Computed values

[r²SCAN+rVV10] Tl3BiSe3 in R3m: theoretical E_gap = 1.1 eV
[rev-vdW-DF2] KDyS2 in R-3m (remark: 4f levels left out): theoretical E_gap = 2.2 eV
[r2SCAN] Sr3EuO4 in Pm-3m: D_calc = 5.86 g/cm^3, energy above the convex hull of competing phases = 19 meV atom⁻¹, cohesive energy (E_coh) = 5.34 eV atom⁻¹, density of states at the Fermi level = 0.13 per eV per atom
[GW (G₀W₀@r²SCAN)] Tl3TaTe4 in I-43m, start: r²SCAN: theoretical E_gap = 2.2 eV
[r2SCAN] BaTiO3 in P4_1, non-spin-polarized: bulk elastic modulus = 115 GPa; vs experimental value: BaTiO3 (P4mm): bulk modulus 174 GPa
[r²SCAN+rVV10] CsBC2N4 in I-42d: net magnetic moment μ = 0.0 μ_B/atom
[r²SCAN+U] Ba2CaWO6 in Fm-3m: modulus of rigidity (G) = 71 GPa, modulus of elasticity = 179 GPa
[PBE] WB5 in P-6m2: D_calc = 7.94 g/cm^3, energy above the convex hull of competing phases = 19 meV atom⁻¹, cohesive energy (E_coh) = 6.79 eV atom⁻¹, density of states at the Fermi level = 0.18 per eV per atom
[PBE] PbSeO3 in Ama2: formation energy = -1.0 eV atom⁻¹; vs experimental value: PbSeO3 (P21/m): formation enthalpy -127.3 kcal/mol (298 K)
[r²SCAN+rVV10] K2PdBr3F3 in Fmm2: D_calc = 3.88 g/cm^3, cohesive energy (E_coh) = 3.14 eV atom⁻¹
[r2SCAN] Na8ZrO6 in R-3: formation energy = -1.9 eV atom⁻¹
[r²SCAN+rVV10] NiICl in R3m: atomic volume = 24 Å3/atom
[PBE] LaRhC2 in P4_1: atomic volume = 15 Å3/atom
[PBE+U] CrVCl4 in C2/c: stabilization energy of the best altermagnetic state over the best non-altermagnetic state = 7.4 meV per magnetic atom, mean altermagnetic band splitting = 0.029 eV, maximum altermagnetic spin splitting = 0.13 eV
[r²SCAN linear response] CuCo4O5 in C2/m: magnon band width W_mag (linear-response method) = 298 meV
[r²SCAN+rVV10] KOsO2F2 in C222_1: formation energy = -2.0 eV atom⁻¹
[r²SCAN+rVV10] Hg3S2F2 in I2_13: D_calc = 8.83 g/cm^3, energy above the convex hull of competing phases = -62 meV atom⁻¹, cohesive energy (E_coh) = 2.37 eV atom⁻¹; vs experimental value: density 8.64 g/cm³ (powder, pycnometry)
[r2SCAN] Ti5Sn2Si in I4/mcm: modulus of rigidity (G) = 68 GPa, modulus of elasticity = 172 GPa
[r2SCAN] Mn3B10 in C2/m, non-spin-polarized: theoretical E_gap = 0.0 eV
[r2SCAN] Li2MnO2 in P42/nmc: formation energy = -1.9 eV atom⁻¹
[r²SCANh] CuAlSi2N4 in I-4: atomic volume = 10 Å3/atom
[r²SCAN+U] Cs2MnFeO4 in I-4: theoretical direct gap Eg^dir = 1.31 eV
[the RPA on formation and cohesion (on PBEsol's orbitals)] PtAl3 in Cmcm: ACFDT-RPA formation energy = -0.68 eV atom⁻¹
[r²SCAN+U] K2NiF5 in Immm: net magnetic moment μ = 0.0 μ_B/atom
[r²SCAN+rVV10] Na2SrHgP2 in Pmc21: D_calc = 4.77 g/cm^3, energy above the convex hull of competing phases = 11 meV atom⁻¹, cohesive energy (E_coh) = 2.70 eV atom⁻¹
[r²SCAN+rVV10] MnNiBe2P in P4/nmm: D_calc = 5.13 g/cm^3, energy above the convex hull of competing phases = 107 meV atom⁻¹, cohesive energy (E_coh) = 4.28 eV atom⁻¹, density of states at the Fermi level = 0.19 per eV per atom
[r2SCAN] AgSH in P2_13: formation energy = -0.1 eV atom⁻¹
[PBEsol+DMFT at 600 K with a fixed double counting, paramagnetic] FeAsSe in Pmn21, double counting: fixed, kelvin: 600: paramagnetic DMFT band gap = 0.0 eV, DMFT mass renormalization = 2.3, linear specific-heat coefficient γ (DMFT, per f.u.) = 22.1 mJ/(mol K²), max. long-lived local moment mz (DMFT, PM phase) = 0.7 μB, maximum DMFT instantaneous local moment √⟨m_z²⟩ = 1.81 μB; vs experimental value: FeAsSe (arsenopyrite type, P21/c): band gap 0.6 eV (ceramic, thermal gap, from data at 600-900 K, resistivity versus temperature)
[r²SCANh] ZnBe2MoN4 in I-4: formation energy = -0.7 eV atom⁻¹
[PBE] Zn2AlSi2N5 in P2_1: atomic volume = 11 Å3/atom
[HSE06] Ag2BaSiTe4 in I222: theoretical E_gap = 0.4 eV
[r²SCAN+rVV10] Tl2PbCr2O8 in R-3m: D_calc = 7.01 g/cm^3, energy above the convex hull of competing phases = -8 meV atom⁻¹, cohesive energy (E_coh) = 4.61 eV atom⁻¹